When a surface Ta atom (bonded to 5 N, and to Cl of the adsorbate; 0.6 Å below the adsorbate-free surface's top heavy atom; one of 3 alike) beside intact adsorbed SiCl4 on clean cubic TaN(100) in a distorted geometry (coverage 0.65 per nm²) is calculated with PBEsol ΔSCF on r2SCAN+rVV10 geometries (remark: its lab check passed, but had no case like this; the thin slab distorts; the surface is metastable, as it has a lower form; partly dissociated, with a bond stretched by over 18%; the slab is probably too thin, so it may be 0.4 eV off; at best metastable, as a reacted form is lower), the binding energy offset of the tantalum 4f7/2 photoemission peak from the substrate's own peak is -0.16 eV.